Calculated properties

AgBiSF2 in Cmcm, orthorhombic
functional: PET-MAD-S 1.6 (machine-learned potential)
E_f: -1.48 eV atom⁻¹

HfMnIrRh in F-43m, cubic
functional: r2SCAN-L
remark: doubtful: it includes the strain energy of another functional's geometry
E_f: -0.73 eV atom⁻¹